DFT results

We ran r²SCAN on an O atom (bonded to 1 In, 1 Ga and 1 Zn; 2.76 Å from the defect) at an O vacancy holding two H (charge 0; as two H on metals; the missing O was bonded to 1 Ga and 2 Zn; nearest metals Zn at 1.7 Å, Ga at 2.2 Å, Zn at 2.6 Å, Zn at 3.3 Å and Ga at 3.7 Å) in amorphous InGaZnO4 of low density (5.53 g/cm³) (remark: such values missed their lab check; a learned potential made the glass; includes a lasting rearrangement of the glass) and found that its NQCC C_Q for ¹⁷O is 5.39 MHz and its η (EFG) is 0.41.